Calculated properties

Mg2PbZnTe4 (Pm), +1.5% uniaxial strain along [100] by r2SCAN → d_max from Mg to its first coordination shell 2.951 Å, avg. transverse strain εT -0.297 %
monoclinic MgAgAlSe3 (Cm, No. 8), -2% [010] uniaxial strain by HSE06 → d_max from Mg to its first coordination shell 2.621 Å, avg. transverse strain εT 0.599 %
monoclinic Mg2Zn4Se5Te (Cm, No. 8), biaxial ε∥ = -1%, (100) plane by HSE06 → d_max from Mg to its first coordination shell 2.712 Å, perpendicular strain ε⊥ along the (100) normal 0.674 %
orthorhombic Sn2MgO3 (Pmn2_1, No. 31), biaxial ε∥ = +2%, (001) plane by r2SCAN → d_max from Mg to its first coordination shell 1.927 Å, perpendicular strain ε⊥ along the (001) normal -1.647 %
monoclinic Mg2Zn2SiGeO8 (Cm, No. 8), P = 16 GPa by PBEsol → d_max from Mg to its first coordination shell 2.130 Å, (V − V0)/V0 -14.50 %
orthorhombic SrMgSi (Pnma, No. 62), +2% [100] uniaxial strain by HSE06 → d_max from Mg to its first coordination shell 2.955 Å, avg. transverse strain εT -0.364 %
orthorhombic MgHg2Hf3Ti3Ag3 (Cmm2, No. 35) by r2SCAN → d_max from Mg to its first coordination shell 3.123 Å
MgLaPtIn3 (Pmma), -3% biaxial strain in the (001) plane by r2SCAN → d_max from Mg to its first coordination shell 2.580 Å, perpendicular strain ε⊥ along the (001) normal 2.491 %
Mg6Zn3HgS2Te8 (Cm), -2% biaxial strain in the (100) plane by HSE06 → d_max from Mg to its first coordination shell 2.783 Å, perpendicular strain ε⊥ along the (100) normal 1.408 %
inverse spinel dimagnesium titanate (Imma, No. 74), biaxial ε∥ = -1.5%, (010) plane by PBEsol → d_max from Mg to its first coordination shell 2.079 Å, perpendicular strain ε⊥ along the (010) normal 0.935 %
orthorhombic PbMg2Se2Te (Immm, No. 71), +2.25% [001] uniaxial strain by HSE06 → d_max from Mg to its first coordination shell 3.049 Å, avg. transverse strain εT -0.547 %
monoclinic BaMg2Si2O7 (C2/c, No. 15), -1% [100] uniaxial strain by r2SCAN → d_max from Mg to its first coordination shell 2.196 Å, avg. transverse strain εT 0.234 %
monoclinic HgMg2Zn2SeTe4 (Cm, No. 8), biaxial ε∥ = +1%, (010) plane by r2SCAN → d_max from Mg to its first coordination shell 2.808 Å, perpendicular strain ε⊥ along the (010) normal -0.788 %
orthorhombic Mg3Pt3Zn2 (Immm, No. 71), biaxial ε∥ = +0.5%, (001) plane by r2SCAN → d_max from Mg to its first coordination shell 2.908 Å, perpendicular strain ε⊥ along the (001) normal -0.535 %
orthorhombic Mg4Sn3 (Immm, No. 71) by r2SCAN → d_max from Mg to its first coordination shell 3.341 Å
Mg2SiGeO6 (P1), -0.75% uniaxial strain along [001] by r2SCAN → d_max from Mg to its first coordination shell 2.272 Å, avg. transverse strain εT 0.430 %
orthorhombic MgZnNa4Si2Se8 (Amm2, No. 38), P = 2 GPa by HSE06 → d_max from Mg to its first coordination shell 2.559 Å, (V − V0)/V0 -4.924 %
orthorhombic MgNiGaO4 (Imma, No. 74), biaxial ε∥ = +1%, (100) plane by r2SCAN → d_max from Mg to its first coordination shell 2.048 Å, perpendicular strain ε⊥ along the (100) normal -0.757 %
orthorhombic MgCu2SiS4 (Pmn2_1, No. 31), biaxial ε∥ = -1%, (001) plane by HSE06 → d_max from Mg to its first coordination shell 2.460 Å
orthorhombic MgCd2Hg2Te5 (Imm2, No. 44), biaxial ε∥ = +3%, (001) plane by HSE06 → d_max from Mg to its first coordination shell 2.819 Å, perpendicular strain ε⊥ along the (001) normal -4.036 %
orthorhombic MgV2O5 (Cmcm, No. 63), P = 9 GPa by r2SCAN → d_max from Mg to its first coordination shell 2.183 Å, (V − V0)/V0 -6.917 %
orthorhombic MgZr4N5 (Immm, No. 71) by r2SCAN → d_max from Mg to its first coordination shell 2.272 Å
orthorhombic LiMgLa2Ru2Si4 (C222, No. 21), biaxial ε∥ = -1.5%, (001) plane by r2SCAN → d_max from Mg to its first coordination shell 2.531 Å, perpendicular strain ε⊥ along the (001) normal 1.303 %